Simulation summary

At the r²SCAN level, neutral V<sub>Cu</sub> in L12 AgCu<sub>3</sub> (Cu-rich) shows a formation energy of 0.77 eV.

According to r²SCAN, neutral V<sub>Zn</sub> in Zn<sub>2</sub>H<sub>2</sub>O in #119 (Zn-rich) has a formation energy of 0.72 eV.

According to r²SCAN+rVV10, neutral V<sub>Ag</sub> in Ta<sub>2</sub>Ag<sub>3</sub>Cs<sub>6</sub>SbTe<sub>12</sub> in #70 (Ag-rich) has a formation energy of 1.14 eV.

According to r²SCAN+rVV10, neutral V<sub>W</sub> in W<sub>5</sub>Ag<sub>2</sub>S<sub>12</sub> in #3 (W-rich) has a formation energy of 2.90 eV.